First-principles data

[r2SCAN+rVV10] t-phase ZrO₂ (space group P42/nmc) with 6.25 cation% La and 6.25 cation% Nb, unstressed, disorder represented by a single Zr₂₈La₂Nb₂O₆₄ quasirandom cell: effective coordination number of O = 3.1, mean bond length of O = 2.145 Å
[r2SCAN+rVV10] polar o-phase Hf₀.₅Zr₀.₅O₂ (Pca2_1) doped with Mg on 3.12% of cation sites, with 1.56% of the O sites vacant for charge compensation and a further 3.12% vacant uncompensated, unstressed, disorder represented by a single Zr₁₆Hf₁₅MgO₆₁ quasirandom cell: effective coordination number of O = 3.4, mean bond length of O = 2.133 Å